DFT results

Within HSE06, RuRh4Al5 (P4/mmm) is found to have an energy of formation of -1.29 eV per atom.